crystal, space group, method, calculated VBM–CBM gap [eV]
orthorhombic CBrN, Pmmn, HSE06+D3, 6.5
triclinic YBrClI, P1̄, DFT-HSE06, 3.6
rhombohedral Mg₂Ni₃As, R3̄m, DFT-PBEsol, 0.0
monoclinic Ga₃Te₄, C2/m, DFT-HSE06, 0.0